transition-state theory on HSE06-D3(BJ)//r2SCAN+rVV10 run on Si(111), with one F on each top Si atom, etch step (*Si)2SiF2 + HCl(g) → (*Si)SiClF2 + *SiH (HCl breaking the Si-Si back bond; once the site has reacted with 1 F2), 1.15 nm² cell (remark: r2SCAN+rVV10 missed its lab check on barriers; an adsorbed atom starts beneath the surface) finished: decadic logarithm of the barrier-crossing frequency per vacant site in s⁻¹ from the gas at 1 Torr and 25 °C = -22.6, decadic logarithm of the barrier-crossing frequency per vacant site in s⁻¹ from the gas at 1 Torr and 250 °C = -11.9, decadic logarithm of the barrier-crossing frequency per vacant site in s⁻¹ from the gas at 1 Torr and 600 °C = -6.0, log10 k (k in s⁻¹, reaction from the adsorbed state, 25 °C) = -16.2
transition-state theory on HSE06-D3(BJ)//r2SCAN+rVV10 with a ωB97M-V cluster correction run on SiO2 (amorphous, OH coverage 4.1 nm⁻²), reaction O-H* + SiH3Me → O-SiH2Me* + H2 (first ligand exchange), simulation cell of area 1.45 nm² (remark: r2SCAN+rVV10 missed its lab check on barriers; one patch of a glass that a learned potential made) finished: log10 of the number of barrier crossings per second per free site from the gas at 1 Torr and 100 °C = -14.5, log10 of the number of barrier crossings per second per free site from the gas at 1 Torr and 200 °C = -11.2, log10 of the number of barrier crossings per second per free site from the gas at 1 Torr and 300 °C = -9.0, log10 of the number of barrier crossings per second per free site from the gas at 1 Torr and 400 °C = -7.5, base-10 logarithm of the forward reaction rate constant (s⁻¹) from the adsorbed complex at 100 °C = -11.2, base-10 logarithm of the forward reaction rate constant (s⁻¹) from the adsorbed complex at 200 °C = -6.5